Within optB88-vdW, S substituting for C in Nb4WCN4 (space group P3m1) (1 in 4) is found to have a D(E) averaged from about 0.4 eV below to about 0.4 eV above EF of 0.193 states/eV per atom.
A magnesium dopant on an indium site in Ga2InP2Sb (space group P3m1) (1 in every 4 substituted) was studied in PBE, where its D(E) averaged from about 0.4 eV below to about 0.4 eV above EF equals 0.128 states/eV per atom.